Crystal; Symmetry; System; expt.; Method; Remark; E_vac − E_CBM [eV]
InCrS3; -; neutral In vacancy in a sheet, 20-atom cell; -; r²SCAN; doubtful; 6.42
Pb4SnSe2Te3; I4mm; (100) surface, 8.9 Å film; -; HSEsol; -; 3.81
GaAl2P2Sb; Cm; (010) surface, 10.0 Å film; -; GGA-PBEsol; -; 4.53
AgCuAl2Se4(100) slab; I-42m; 11.2 Å thick film; -; HSE; -; 4.74
Ba2HfOS3(010) slab; Immm; 5.0 Å thick film; -; GGA-PBEsol; -; 2.12
K2PbSeTe; P21/m; (010) surface, 11.3 Å film; -; TASK; -; 1.98
CaTl2I4(100) slab; C2/m; 19.6 Å thick film; -; GGA-PBEsol; doubtful: the cells may differ in a second way, such as a distortion that only some of them made, so their differences needn't come from the stated change; 3.17
TeSe2; C2/m; 2D sheet, 1-layer slab; -; rVV10; -; 4.10
CdNiF4; Cmmm; (010) surface, 10.4 Å film; -; r2SCAN+rVV10; -; 4.92
Si2CSn; Fmm2; (100) surface, 5.5 Å film; -; r2SCAN+SOC; -; 4.59
ZrSe2I2; -; Hf at the Zr position in a sheet, dopant: Hf, 25%; -; r²SCAN; -; 4.40
corundum-type In2O3; R-3c; (11-20) surface, 5.5 Å film; In2O3 (Ia-3): electron affinity 4.5 eV; GGA-PBEsol; -; 5.64
Ge3Si; I-42d; (110) surface, 7.9 Å film, hydrogen-capped; -; HSE; -; 3.02
ordered Cd0.4Zn0.6Se(100) slab; I-4m2; 4.1 Å thick film; -; r2SCAN+D3(BJ)-ATM; -; 3.47
Bi2O2Se (bismuth oxyselenide); C2/c; (001) face, 8.6 Å thick film; -; r²SCAN; -; 3.78
CaYAuSn; F-43m; (110) surface, 5.2 Å film; -; r²SCAN; -; 2.96
perovskite YGaO3(100) slab; Pnma; 11.1 Å thick film; -; DFT-LDA; -; 3.93
tetragonal strontium cobalt tungstate(100) slab; -; 5.5 Å thick film; -; DFT-LDA; not the ground state; 4.02
GaPbIO6(11-20) slab; P312; 5.2 Å thick film; -; GGA-PBEsol; -; 4.69
YAgSe2(001) slab; P-42_1m; 12.8 Å thick film; -; DFT-LDA; -; 4.06
FePd2O6; -; neutral antisite Pd on the Fe sublattice in a sheet, calculated in a cell of 36 atoms; -; DFT-LDA; doubtful; 7.34
Li2PbO3 (lithium metaplumbate); -; (010) slab, around 14 Å in thickness; -; r²SCAN; -; 4.10
ordered Cd0.2Hg0.8Se0.6Te0.4(100) slab; Imm2; 4.5 Å thick film; -; HSEsol; -; 3.94
Ca2MgO3(001) slab; Immm; 9.8 Å thick film; -; r2SCAN+D3(BJ); -; 0.98